Computed values

reaction Ru(acac)2(CO)2* → Ru(acac)2(CO)* + CO* on Al-terminated RuAl(100) precovered with 1.9 acac per nm², 1.61 nm² cell, acac: acetylacetonate | rev-vdW-DF2 | Ru-C bond length in the transition state (breaking bond) 2.57 angstrom | transition-state imaginary-mode wavenumber with immobile slab atoms, sign dropped 132 cm⁻¹